First-principles data

formula; space group; case; method; remark; result
Si3C2Ge; Imm2, #44; N incorporated on the C sublattice, N doping level: 10%; DFT-PBEsol; -; "unit cell dimension a 3.108 angstrom; b 10.44 angstrom; unit-cell parameter c 4.791 angstrom; doped-site bond distance d_avg, averaged over the 4 nearest neighbours 1.946 angstrom; volume change per atom -0.585 %"
ZrTiO4; P21; (001) surface, 10.1 Å film; MACE-MPA-0 (machine-learned potential); -; surface energy γ 2.10 J/m²
InGaSe2; P3m1, #156; 2D sheet, 2 ML; PBE+D3(BJ); -; valence band maximum below the vacuum level 5.67 eV
TaNbW2S7O; Cm, #8; -; PET-MAD-S 1.6 (machine-learned potential); -; highest phonon frequency at q = 0 for the cell used in the calculation 587.2 cm^-1
ScAlN2(10-10); R-3m, #166; 4.4 Å thick layer; DFT-PBEsol; -; electron affinity χ 3.35 eV
Al3InAs4; P-43m, #215; -; DFT-PBEsol; -; "calculated density 4.265 g/cm³; nearest-neighbor distance averaged over all atoms 2.486 angstrom; unit cell dimension a 5.778 angstrom; average bond length from In to its 4 closest atoms 2.604 angstrom; average bond length from Al to its 4 closest atoms 2.470 angstrom"
Ni2HgPb; P-6m2; -; PET-OMat-S (machine-learned potential); -; "Voigt–Reuss–Hill shear modulus 34.89 GPa; Young's modulus (Voigt–Reuss–Hill average) 93.06 GPa; stiffness matrix element C11 152.6 GPa; stiffness matrix element C12 76.95 GPa; stiffness matrix element C13 58.17 GPa; stiffness matrix element C33 149.5 GPa"
SbAsP2; P1, #1; -; r²SCAN+D3(BJ); doubtful: it includes the strain energy of another functional's geometry; ΔE_mix vs. Cmc21 AsP and Cmc21 SbP 21.88 meV per atom